compound  space group  theory  remark  heat of formation [eV/atom]
CaMg2Al2  I4/mmm, no. 139  LDA  -  -0.1
RbK3SeSO6  P3m1, no. 156  r2SCAN+D3(BJ)  -  -1.8
ZnGa2SnN4  I-4, no. 82  LDA  -  -0.5
Hf3TeSe8  R-3m  HSE06  doubtful: it includes the strain energy of another functional's geometry  -1.1